At the PBEsol on HSE06 geometries level, Se on the O site in monoclinic HfO2 in P2_1/c, monoclinic (charge -1, spin 1/2, on the O site with 3 Hf at a mean 2.08 Å, about C1 symmetry, nucleus: Hf with 7 O at 2.05 to 2.27 Å, 3.09 Å from the atom with the most spin) (remark: hardly checked against measurements for such a metal; the orbital term is left out, and may be large; the isotropic part lacks core polarization) shows an isotropic component of the ¹⁷⁷Hf hyperfine tensor of -12.2 MHz and a ¹⁷⁷Hf dipolar HFC A_dip (A∥ = A_iso + 2A_dip) of 5.61 MHz.